Calculated properties

r2SCAN+rVV10 run on Mg₂SnP₂ (P-3m1) finished: crystal density = 3.51 g cm⁻³, cohesive energy E_c = 3.28 eV/atom
r²SCAN run on Pd₂GaSn₃ (Pcca) finished: crystal density = 8.65 g cm⁻³, signed distance to the hull of all other phases (positive above) = 45 meV per atom, cohesive energy E_c = 3.81 eV/atom, DOS at E_F = 0.28 per eV per atom